DFT results

At the r²SCAN level, K$_{2}$NbRuO$_{6}$ in Fm$\bar{3}$m, no. 225 shows a formation energy of -2.09 eV per atom.
At the PBEsol level, WRu$_{4}$Al$_{3}$ in Cmmm, no. 65 shows a volume of 13.6 Å³ per atom.
According to LDA, Mg$_{2}$NiAg in Fm$\bar{3}$m, no. 225 has a formation energy of -0.16 eV per atom.
At the PBEsol+DMFT level, Mo5W4Al in P4/mmm (on the lattice of Ta5W4Al) shows a largest lasting moment of a d shell in the paramagnet of 0.231 μB, a largest instantaneous moment of a d shell of 1.769 μB and a mass enhancement of the quasiparticles of 1.114.
At the PBEsol level, europium diselenide in P4/nmm, no. 129 (same cell size and shape as LaSe$_{2}$) shows a density of states within about 0.2 eV of the Fermi level of 1.770 states/eV per atom, a spin polarisation near the Fermi level of 87.30 % and a largest spin moment on one atom of 6.342 μB.
At the r²SCAN level, Ca$_{2}$CoAu$_{3}$ in C2/m, no. 12 shows a calculated band gap of 0.00 eV.
According to LDA, SnGeIn$_{2}$O$_{5}$ in P3m1, no. 156 (remark: doubtful: it includes the strain energy of another functional's geometry) has a formation energy of -1.41 eV per atom.
At the PET-OMAD-S (machine-learned potential) level, SnMoSeTe$_{3}$ in P$\bar{6}$m2, no. 187 (remark: doubtful: it includes the strain energy of another functional's geometry) shows a formation energy of -0.12 eV per atom.